Calculated properties

ilmenite-type CaSnO₃(011̄2), terminated by O over O and Ca, from the bulk band edges
functional: HSE
E_vac − E_CBM: 2.09 eV

CdZnTe₂(113̄) (space group Cm), terminated by CdZnTe₂ over CdZnTe₂, from the bulk band edges
functional: r2SCAN+rVV10
E_vac − E_CBM: 4.03 eV

RbTmS₂(101̄1) (space group R3̄m), terminated by a half-occupied layer of Rb over S, from the bulk band edges
functional: HSE
remark: 4f levels left out
E_vac − E_CBM: 1.53 eV

NaFeZr₂F₁₁(111̄) (space group C2/m), terminated by F over F and Zr, from the bulk band edges
functional: HSE
E_vac − E_CBM: 2.63 eV

Ca₂LuRuO₆(101̄) (space group P2₁/c), terminated by O over O, O and Ca, from the bulk band edges
functional: HSE
E_vac − E_CBM: 3.85 eV

Sr₆YSc(BO₃)₆(101̄1) (space group R3̄), terminated by a half-occupied layer of ScO₂ over O, from the bulk band edges
functional: HSE
E_vac − E_CBM: 1.19 eV

MnFeF₅(102̄) (space group C2/c), terminated by F over MnFeF₃, from the bulk band edges
functional: HSE
E_vac − E_CBM: 4.44 eV

BiTa₃O₉(102̄) (space group P2₁/m), terminated by 2 O over 2 O and O, from the bulk band edges
functional: r²SCAN
E_vac − E_CBM: 3.97 eV

Rb₂VO(P₂O₇) (space group P2₁2₁2₁), (001) facet, terminated by O over O and O, from the bulk band edges
functional: HSE
E_vac − E_CBM: 2.21 eV

cubic AlF₃(100), terminated by a half-occupied layer of F over AlF₂, from the bulk band edges
functional: r²SCAN
E_vac − E_CBM: 3.45 eV

Fe₂GeO₅(011) (space group P1̄), terminated by O over O and Fe, from the bulk band edges
functional: HSE
E_vac − E_CBM: 5.29 eV

Hf2Ru3Sb2 (space group R3m), (01-15) surface, ending in Sb over Ru and Hf, from the bulk band edges
functional: HSE
E_vac − E_CBM: 2.95 eV

BaS₂O₇(011̄) (space group P1̄), terminated by O over S and 2 O, from the bulk band edges
functional: HSE
E_vac − E_CBM: 2.71 eV

Co₂P₃O₁₀(101̄) (space group P1̄), terminated by O over O, P, O and Co, from the bulk band edges
functional: r2SCAN+U
E_vac − E_CBM: 7.40 eV

half-Heusler YPtSb(110), terminated by YPtSb over YPtSb, from the bulk band edges
functional: HSE
E_vac − E_CBM: 2.95 eV

AgInCr₄Se₈(100) (space group F4̄3m), terminated by a half-occupied layer of Ag over 2 Se, from the bulk band edges
functional: HSE
E_vac − E_CBM: 5.00 eV

wurtzite-stannite Cu₂CdSiS₄(120), terminated by CuS over CdS and S, from the bulk band edges
functional: HSE
E_vac − E_CBM: 3.35 eV

BaCa₂Te₃(101̄0) (space group P3̄m1), terminated by a half-occupied layer of BaTe over CaTe, from the bulk band edges
functional: HSE
E_vac − E_CBM: 2.50 eV

CaMg₃(CO₃)₄(112̄3) (space group R32), terminated by O over 2 O and C, from the bulk band edges
functional: HSE
E_vac − E_CBM: 0.76 eV

brannerite-type ZnV₂O₆(201) (space group C2/m), terminated by O over O, from the bulk band edges
functional: HSE
E_vac − E_CBM: 5.67 eV

KBi₂CuS₄(110) (space group Cmc2₁), terminated by S over Bi, from the bulk band edges
functional: HSE
E_vac − E_CBM: 3.44 eV

antiperovskite K₃AuO(210), terminated by a half-occupied layer of KAu over K₂O, from the bulk band edges
functional: r2SCAN+rVV10
E_vac − E_CBM: 1.95 eV

SrMnAsF(114) (space group P4/nmm), terminated by As over Sr, from the bulk band edges
functional: HSE
E_vac − E_CBM: 2.13 eV

Sr₄Zn₃F₁₄(112̄0) (space group P6̄2m), terminated by F over F and 2 Zn, from the bulk band edges
functional: r²SCAN
E_vac − E_CBM: 2.71 eV